Simulation summary

[r2SCAN+rVV10] adsorbate-free Al (111) facet, Ga atom (in C2H6Ga; bonded to 2 C, and to 3 Al of the surface) of the adsorbed product of the step GaMe3 → GaMe2* + Me*, 0.91 nm⁻² coverage (remark: the product may have lower forms): d_Ga-C = 1.99 Å, shortest adsorbate–surface Ga–Al distance = 2.73 Å, longest Ga–Al bond length to the surface = 2.81 Å, height relative to the topmost heavy atom of the surface before adsorption = 2.2 Å